First-principles data

Task: estimate the GGA-PBEsol result for the (100) surface of Ba4Sr3Ca2 (space group C2/m) (9.0 Å film).
Answer: density of states within about 0.2 eV of the Fermi energy 2.350 states/eV per atom

Task: estimate the rVV10 result for a sheet of TiSbSe4 (space group C2/m) (2 layers).
Answer: density of states within about 0.2 eV of the Fermi energy 0.472 states/eV per atom